beta-N₄Si₃, Rh interstitial defect, Q = +1, S = 1, ~S₆ | HSE06 | net spin on all the N atoms: 0.36 electrons | net spin on all the Rh atoms: 1.64 electrons | net spin on all the Si atoms: 0.00 electrons